Computed values

formula	space group	system	method	remark	result
InAl2P2As	I-4m2, no. 119	ε_[110] = -1.2%, uniaxial	DFT-LDA	-	computed bandgap 1.30 eV
Ta2Ru2CN	Pm, no. 6	-	vdW-DF2	-	electronic density of states near the Fermi level (within about 0.2 eV) 0.568 states/eV per atom
ZrPtPdZn	Imm2, no. 44	in the unit cell of ZrPtNiZn	r2SCAN meta-GGA	-	nearest-neighbor distance averaged over all atoms 2.710 angstrom; Pd-site bond length averaged over the 8 nearest neighbours 2.710 angstrom
Sr2MgO2ClBr	I4mm, no. 107	-	MS1	-	E_f -2.67 eV atom⁻¹
BiIn2LaTe6	Cm, no. 8	-	r²SCAN+D3(BJ)	-	density ρ 6.399 g/cm^3; nearest-neighbor distance averaged over all atoms 2.956 angstrom; a 21.50 angstrom; cell length b 4.324 angstrom; unit-cell parameter c 7.629 angstrom; β (conventional cell) 100.5 deg
Hf3S2Se2Te2	P3m1, no. 156	(0001) in-plane biaxial strain of -2.25%, no out-of-plane cell relaxation	rVV10	-	lowest ω_opt(Γ) (< 0 if imaginary) 18.65 cm-1
1T-palladium diselenide	-	-	r2SCAN meta-GGA	-	lowest ω_opt(Γ) (< 0 if imaginary) 135.3 cm-1
InAlPAs	Pmc21	-	DFT (PBEsol)	-	lowest ω_opt(Γ) (< 0 if imaginary) 42.85 cm-1; κl,avg (300 K) 18.51 W/(m K); mean phonon thermal conductivity κph at 300 K, excluding phonon-isotope scattering 18.54 W/(m K)
CdSnSSe	P-6m2	on the lattice of CdPbSSe	DFT (PBEsol)	without LO-TO splitting	highest phonon wavenumber at q = 0 (without LO–TO splitting) 210 cm-1
Ca2YMg3	P4/mmm, no. 123	-	optB88-vdW	-	computed bandgap 0.00 eV
Lu4O	Pm-3m, no. 221	-	DFT (PBEsol)	-	resistivity ρ at 300 K 51.0 μΩ cm
spinel MgV2O4	-	+1.6% strain along [001], no Poisson relaxation	DFT-LDA	not the ground state	net magnetization 0.56 μB per atom
MoVCu2Ge4	P4mm, no. 99	-	r2SCAN meta-GGA	-	computed bandgap 0.00 eV
Ga4CO4	Cmc2_1, no. 36	-	r²SCAN+D4	-	computed bandgap 3.25 eV
BeCd2ZnSe4	R3m, no. 160	-	LDA+U	-	computed minimum direct energy gap 0.710 eV
Mg2AgZn3	R-3m, no. 166	-	PET-OMat-S (machine-learned potential)	-	E_f -0.17 eV atom⁻¹
Cu2HgBr3I	P1, no. 1	-	PET-OMAD-S (machine-learned potential)	-	bulk elastic modulus 18 GPa
LiAgGa2S4	I-4, no. 82	in the unit cell of LiAgGa2Se4	r2SCAN meta-GGA	without LO-TO splitting	highest phonon wavenumber at q = 0 (without LO–TO splitting) 313 cm-1
HfTiRuN3	I4mm, no. 107	in the unit cell of HfTiNbN3	r²SCAN+SOC	-	electronic density of states near the Fermi level (within about 0.2 eV) 0.258 states/eV per atom
YZnBC	P4/nmm, no. 129	-	r2SCAN meta-GGA	-	cell volume per atom 13.2 A^3/atom
Lu2Hf2O5Se2	I4/mmm, no. 139	in the unit cell of La2Hf2O5Se2	DD-RSH-CAM	-	computed minimum direct energy gap 3.857 eV
PbSi7	Cmm2	-	r2SCAN meta-GGA	-	cell volume per atom 23.4 A^3/atom
SnSi5C6	P3m1, no. 156	-2.4% biaxial strain parallel to (0001)	TASK	-	computed minimum direct energy gap 2.751 eV
Al2TeSe	P-6m2	-	PET-OMAD-S+D3(BJ) (machine-learned potential)	-	lowest ω_opt(Γ) (< 0 if imaginary) -40.69 cm-1